Formula, Space group, Theory, Result
BiY₆As₃Se₂, C2/m, r²SCAN+rVV10, mean Y Bader volume 16.0 Å³; mean Bi Bader volume 40.2 Å³; mean As Bader volume 33.6 Å³; mean Se Bader volume 33.3 Å³
Pt₂Pd₃Co₃, Cmmm, DFT (r2SCAN), mean Co Bader volume 10.5 Å³; mean Pd Bader volume 14.7 Å³; mean Pt Bader volume 17.4 Å³
Ga₂Pd₉Te, P4/mmm, DFT (r2SCAN), mean Pd Bader volume 15.7 Å³; mean Ga Bader volume 12.2 Å³; mean Te Bader volume 18.4 Å³
AgCoLa₂, Amm2, DFT (r2SCAN), mean La Bader volume 25.7 Å³; mean Co Bader volume 25.6 Å³; mean Ag Bader volume 27.6 Å³